Computed values

Y2Pd3Pt3Si [P1]
functional: AM05
remark: doubtful: it includes the strain energy of another functional's geometry
excess enthalpy over a mechanical mixture of R-3m Y2Pt6Si and R-3m Y2Pd6Si: -15.75 meV per atom